A sheet of TaSeTe (space group #156) (1 layer thick) was studied in HSE06+D3(BJ), where its density of electronic states g(E) within roughly 0.2 eV on either side of the Fermi level equals 0.595 states/eV per atom.

Within rev-vdW-DF2, the (10-10) face of BaPt2CuGa4 intermetallic (space group #166) (film thickness 4.9 Å) (remark: doubtful) is found to have a density of electronic states g(E) within roughly 0.2 eV on either side of the Fermi level of 0.417 states/eV per atom.

Sr2LaAg6 (space group P6/mmm) was studied in r²SCAN, where its density of electronic states g(E) within roughly 0.2 eV on either side of the Fermi level equals 0.508 states/eV per atom.

A (100) film of TiAu (about 14 Å thick, with Pt for the outermost Au) was studied in SOGGA, where its density of electronic states g(E) within roughly 0.2 eV on either side of the Fermi level equals 1.320 states/eV per atom, its degree of spin polarisation around EF equals 1.81 % and its maximum local spin moment equals 0.358 μB.

Within SOGGA, the (110) face of Nb4W3Mo4 intermetallic (space group #12) (film thickness 13.3 Å) is found to have a density of electronic states g(E) within roughly 0.2 eV on either side of the Fermi level of 0.719 states/eV per atom.

The (100) face of Hf2CrSi2 (hafnium chromium silicide) (space group #127) (film thickness 16.0 Å) was studied in r²SCAN, where its density of electronic states g(E) within roughly 0.2 eV on either side of the Fermi level equals 0.627 states/eV per atom, its degree of spin polarisation around EF equals -18.53 % and its maximum local spin moment equals 3.155 μB.

TiMo2NbC4 (titanium molybdenum niobium carbide) (space group #12) was studied in r²SCAN, where its density of electronic states g(E) within roughly 0.2 eV on either side of the Fermi level equals 0.251 states/eV per atom.

Within r²SCAN, the (001) surface of Au5Cu2 (space group C2/c) (10.9 Å film) (remark: doubtful: the cells may differ in a second way, such as a distortion that only some of them made, so their differences needn't come from the stated change) is found to have a density of electronic states g(E) within roughly 0.2 eV on either side of the Fermi level of 0.265 states/eV per atom.